DFT results

rhombohedral Hf3SSe5 (No. 146), (0001) in-plane biaxial strain of -1%
functional: r2SCAN+D3(BJ)
remark: doubtful
hole mass (harmonic mean over directions): 0.284 m_e

VTaO4 (P-4m2)
functional: DFT-PBEsol
lattice constant a: 3.429 Å
lattice constant c: 5.005 Å
density: 8.351 g/cm³
mean distance to the nearest neighbour: 1.986 Å

orthorhombic CoPd2Ni3 (No. 38), (001) in-plane biaxial strain of -3.6%
functional: DFT (r2SCAN)
magnetic moment: 0.8 μB/atom

PtPdNi2Si4 (Pm), +2.4% biaxial strain in the (001) plane
functional: DFT-PBE
volume: 14 Å³/atom

CaCd2As2 (P-3m1), on the lattice of CaCd2P2
functional: DFT-PBE
bulk modulus: 71 GPa

monoclinic ordered PtNiGe0.5Si1.5 (No. 6), uniaxial ε_[100] = +1.5%, ε_⊥ = 0
functional: DFT-PBE
density of states within about 0.2 eV of the Fermi level: 0.266 states/eV per atom
energy relative to the unstrained cell: 2.425 meV/atom
uniaxial stress, positive in tension: 3.758 GPa

hexagonal SnPF (No. 187)
functional: PET-MAD-S 1.6 (machine-learned potential)
lowest optical phonon at the zone centre (negative if imaginary): -120.1 cm⁻¹

orthorhombic ordered AlSe0.5S0.5 (No. 31)
functional: PET-MAD-S 1.6 (machine-learned potential)
remark: without LO-TO splitting
highest zone-center phonon: 462 cm-1

NaTlI2 (P4/mmm)
functional: DFT-PBE
mean electronic relative permittivity: 5.067
long-wavelength refractive index (mean over directions): 2.251

monoclinic ordered W0.25Mo0.75O2 (No. 10)
functional: DFT (LDA)
formation energy: -2.4 eV/atom

trigonal Ga2AlP3 (No. 156)
functional: DFT (LDA)
volume: 20 Å³/atom

monoclinic ordered Sn0.5Ge0.5Sb2Se4 (No. 8), uniaxial [100] strain of +1.5%
functional: DFT-PBE
longest distance from Sb to its first shell of neighbours: 3.459 Å
mean transverse strain: -0.480 %